Computed values

Compound & Space group & Functional & Remark & Top optical phonon [cm⁻¹] \\
\hline
HfZr3GeO10 & R3m & SevenNet-0 (machine-learned potential) & without LO-TO splitting & 612 \\
U₂OsC₂ & I4/mmm & DFT (PBEsol) & without LO-TO splitting & 636 \\
Nb₈Pt & Fmmm & DFT (PBEsol) & without LO-TO splitting & 228 \\
Y2ScZn6Al6 & Fmmm & PET-OMat-S (machine-learned potential) & without LO-TO splitting & 313 \\
HfCuCd & P6̄2m & SevenNet-0 (machine-learned potential) & doubtful: it relaxed to a cell whose proportions differ from the given one's by over 8%; without LO-TO splitting & 213 \\
Cu₂CdSiS₂Se₂ & Fmm2 & DFT (PBEsol) & without LO-TO splitting & 458 \\
Sr₃ZnS₄ & P4/mmm & PET-OMat-S+D3(BJ) (machine-learned potential) & without LO-TO splitting & 364 \\
Lu2Hf2O7 & C2/m & MACE-MPA-0 (machine-learned potential) & without LO-TO splitting & 831 \\
MgCdZn₂Te₄ & I4̄m2 & MACE-MPA-0 (machine-learned potential) & without LO-TO splitting & 149 \\
Ni₂Au₂In₅Bi & P3m1 & SevenNet-l3i5 (machine-learned potential) & doubtful: it relaxed to a cell whose proportions differ from the given one's by over 8%; without LO-TO splitting & 169 \\
Cs₂InCrCl₆ & Fm3̄m & DFT (PBEsol) & not the ground state; without LO-TO splitting & 284 \\
ZnIn₂GeO₆ & P3̄m1 & BEEF-vdW & without LO-TO splitting & 633 \\
Sr3HfTiO7 & I4mm & SevenNet-0 (machine-learned potential) & without LO-TO splitting & 695 \\
Ag₅In₂ & Cccm & DFT (PBEsol) & without LO-TO splitting & 172 \\
CrCo₇ & P4/mmm & MEAM (force field) & without LO-TO splitting & 247 \\
ZrSn₂S₂Se₄ & Cm & PET-OMat-S+D3(BJ) (machine-learned potential) & without LO-TO splitting & 299 \\